First-principles data

| compound | symmetry | functional | total magnetic moment per atom [μB/atom] |
|---|---|---|---|
| cobalt(II) fluorosulfate | P-3, trigonal | r2SCAN+U+rVV10 | 0.27 |
| CuGa2SeS3 | P1 | r2SCAN | 0.14 |
| orthorhombic URe₂ | - | r2SCAN | 0.54 |
| Ag2 F5 Rb1 | C2/c, monoclinic | r2SCAN | 0.00 |
| Fe1 Ge1 Sc1 | Pnma, orthorhombic | r2SCAN | 0.00 |
| Co2 Nb2 Ti3 | C2/m, monoclinic | r2SCAN | 0.06 |
| La3 O6 V1 | Cmc2₁, orthorhombic | r2SCAN+U | 0.20 |
| V4C2SbS | P-6m2 | r2SCAN | 0.00 |